| Formula | Symmetry | Case | Functional | Result |
|---|---|---|---|---|
| B3AsSb2 | No. 156 | - | PET-OMAD-S (machine-learned potential) | formation energy 0.29 eV/atom |
| W4S5Se3 | No. 1 | - | PET-OMat-S+D3(BJ) (machine-learned potential) | formation energy -0.80 eV/atom |
| LaY2ScO6 | R3 | +2% uniaxial strain along [11-20] | DFT-PBE | lattice parameter c 14.71 Å; density ρ 5.220 g/cm3; ⟨d_NN⟩ 2.193 Å; smallest first-neighbour distance of oxygen 2.109 Å; first-shell O bond distance (max.) 2.651 Å; mean transverse normal strain -0.677 % |
| InGaAlAs3 | P3m1 | - | r2SCAN+D3(BJ) | elastic constant C33 147.0 GPa; elastic constant C44 34.83 GPa; Hill-averaged Poisson ratio 0.265; H_V (empirical estimate) 5.941 GPa; polycrystalline longitudinal elastic wave velocity v_l 4.972 km/s; shear sound speed (polycrystalline) 2.813 km/s |
| Pb2Hg2S3Se | P3m1 | at 4.5 GPa | PET-OMat-S (machine-learned potential) | average volume per atom 29.2 Å^3/atom |
| Al3PAs2 | No. 119 | - | DFT-PBE | orientationally averaged effective hole mass (harmonic average) 0.267 mₑ; G_VRH 42.16 GPa; Young's modulus (Voigt–Reuss–Hill average) 105.9 GPa; elastic constant C11 136.8 GPa; elastic constant C12 27.62 GPa |
| In6PAs4Sb | No. 156 | uniaxial [0001] strain of -1.2% | DFT-PBE | lattice parameter a 4.410 Å; lattice parameter c 21.33 Å; density ρ 5.276 g/cm3; ⟨d_NN⟩ 2.657 Å; smallest first-neighbour distance of arsenic 2.648 Å; first-shell As bond distance (max.) 2.686 Å |
| Ge2BiSb3Te8 | No. 160 | - | PET-MAD-S 1.6 (machine-learned potential) | elastic constant C44 19.42 GPa |